compound & space group & system & method & result & experimental value \\
\hline
LuYTa$_2$O$_8$ & P2 & - & SevenNet-l3i5 (machine-learned potential) & frequency of the lowest Γ-point optical mode (negative values denote imaginary frequencies) 69.91 cm^-1 & - \\
BaPbZr2O6 & Amm2 & - & MACE-MPA-0 (machine-learned potential) & frequency of the lowest Γ-point optical mode (negative values denote imaginary frequencies) -37.07 cm^-1 & - \\
In$_2$SeS & P$\bar{3}$m1 & - & PBE+D3(BJ) & frequency of the lowest Γ-point optical mode (negative values denote imaginary frequencies) 20.62 cm^-1 & - \\
CdSiCS & P3m1 & - & SevenNet-0 (machine-learned potential) & frequency of the lowest Γ-point optical mode (negative values denote imaginary frequencies) 96.46 cm^-1 & - \\
cubic BaF$_2$ & Fm$\bar{3}$m & - & DFT-PBEsol & frequency of the lowest Γ-point optical mode (negative values denote imaginary frequencies) 182.8 cm^-1; one-third of the trace of the high-frequency dielectric tensor 2.404; long-wavelength refractive index n$_∞$ averaged over polarisation directions 1.551; birefringence (n$_e$ − n$_o$) 0.000 & electronic permittivity = 2.15 (fluorite, 298 K), refractive index = 1.458 (at 4000 nm) \\
Zn$_3$Mg$_3$N$_4$ & P2/m & - & DFT-PBE & frequency of the lowest Γ-point optical mode (negative values denote imaginary frequencies) 41.62 cm^-1 & - \\
HfGeO4 & P-4m2 & - & rev-vdW-DF2 & frequency of the lowest Γ-point optical mode (negative values denote imaginary frequencies) -55.23 cm^-1 & - \\
cubic ZrOS & - & - & DFT-PBEsol & frequency of the lowest Γ-point optical mode (negative values denote imaginary frequencies) 137.5 cm^-1; one-third of the trace of the high-frequency dielectric tensor 7.889; long-wavelength refractive index n$_∞$ averaged over polarisation directions 2.809; birefringence (n$_e$ − n$_o$) 0.000 & - \\
TiAl & P$\bar{6}$m2 & external pressure of 4 GPa & DFT-PBEsol & frequency of the lowest Γ-point optical mode (negative values denote imaginary frequencies) 189.0 cm^-1 & - \\
MgLi2 & Fd-3m & +1% biaxial strain in the (001) plane & DFT (LDA) & frequency of the lowest Γ-point optical mode (negative values denote imaginary frequencies) 76.60 cm^-1 & - \\
NiCl$_2$ & R$\bar{3}$m & in the NiBr$_2$ lattice & rev-vdW-DF2 & frequency of the lowest Γ-point optical mode (negative values denote imaginary frequencies) 151.9 cm^-1 & - \\
MgPb2S2Se & Immm & -1.2% biaxial strain in the (001) plane & DFT-PBE & frequency of the lowest Γ-point optical mode (negative values denote imaginary frequencies) 52.91 cm^-1 & - \\
CuBiAsCl & R3m & - & MACE-MPA-0+D3(BJ) (machine-learned potential) & frequency of the lowest Γ-point optical mode (negative values denote imaginary frequencies) 17.91 cm^-1 & - \\
cubic BaSnO$_3$ & Pm$\bar{3}$m & uniaxially strained by +0.75% along [110] & PET-OMat-S (machine-learned potential) & frequency of the lowest Γ-point optical mode (negative values denote imaginary frequencies) 113.5 cm^-1 & - \\
hcp Li & - & +1.2% biaxial strain parallel to (11$\bar{2}$0) & DFT-PBEsol & frequency of the lowest Γ-point optical mode (negative values denote imaginary frequencies) 114.4 cm^-1 & - \\
CdHgSe$_2$ & P$\bar{4}$m2 & +0.5% biaxial strain parallel to (001) & DFT-PBEsol & frequency of the lowest Γ-point optical mode (negative values denote imaginary frequencies) 26.43 cm^-1 & - \\
TiAsCl & P3m1 & +3% biaxial strain in the (0001) plane & DFT (LDA) & frequency of the lowest Γ-point optical mode (negative values denote imaginary frequencies) 149.5 cm^-1 & - \\
Ni2MnHg & Fm-3m & on the lattice of Ni2MnIn & PET-OMat-S (machine-learned potential) & frequency of the lowest Γ-point optical mode (negative values denote imaginary frequencies) 155.9 cm^-1 & - \\
WS2 & - & sheet & DFT-r2SCAN & frequency of the lowest Γ-point optical mode (negative values denote imaginary frequencies) 293.8 cm^-1 & - \\
SnSi$_3$C$_4$ & P3m1 & ε$_{biax}$ = +3% in the (0001) plane, all other strains zero & DFT-PBEsol & frequency of the lowest Γ-point optical mode (negative values denote imaginary frequencies) 116.3 cm^-1; one-third of the trace of the high-frequency dielectric tensor 8.049 & - \\
CuBiN$_2$ & I$\bar{4}$2d & - & PET-MAD-S 1.6 (machine-learned potential) & frequency of the lowest Γ-point optical mode (negative values denote imaginary frequencies) 86.32 cm^-1 & - \\
MnFePd3Pt3 & P2/m & - & MACE-MPA-0 (machine-learned potential) & frequency of the lowest Γ-point optical mode (negative values denote imaginary frequencies) 64.36 cm^-1 & - \\
Co$_5$Pt$_3$SiGe$_3$ & P3m1 & - & MACE-MPA-0 (machine-learned potential) & frequency of the lowest Γ-point optical mode (negative values denote imaginary frequencies) 51.93 cm^-1 & - \\
ReSSe & P$\bar{6}$m2 & - & PBE+D3(BJ) & frequency of the lowest Γ-point optical mode (negative values denote imaginary frequencies) 29.74 cm^-1 & - \\
GaAlSb$_2$ & P3m1 & ε$_{biax}$ = +2% in the (11$\bar{2}$0) plane, all other strains zero & DFT-PBEsol & frequency of the lowest Γ-point optical mode (negative values denote imaginary frequencies) 44.73 cm^-1 & - \\
α-GeTe & R3m & +1.5% biaxial strain parallel to (0001) & DFT (LDA) & frequency of the lowest Γ-point optical mode (negative values denote imaginary frequencies) 49.10 cm^-1 & - \\
InGaN$_2$ & Pmc2$_1$ & uniaxially strained by -0.75% along [010] & DFT-PBEsol & frequency of the lowest Γ-point optical mode (negative values denote imaginary frequencies) 88.62 cm^-1 & - \\
CdZnSc4O8 & F-43m & - & SevenNet-0 (machine-learned potential) & frequency of the lowest Γ-point optical mode (negative values denote imaginary frequencies) 120.3 cm^-1 & - \\
Ti7V & P-6m2 & - & MEAM (force field) & frequency of the lowest Γ-point optical mode (negative values denote imaginary frequencies) 52.45 cm^-1 & - \\
InGaSb$_2$ & P3m1 & external pressure of 2 GPa & DFT-PBE & frequency of the lowest Γ-point optical mode (negative values denote imaginary frequencies) 28.17 cm^-1 & - \\
1T-TiSe$_2$ & - & +0.75% biaxial strain parallel to (0001) & PBE+D3(BJ) & frequency of the lowest Γ-point optical mode (negative values denote imaginary frequencies) 140.3 cm^-1 & - \\
SiGe & P2$_1$/m & - & DFT-r2SCAN & frequency of the lowest Γ-point optical mode (negative values denote imaginary frequencies) 88.01 cm^-1 & - \\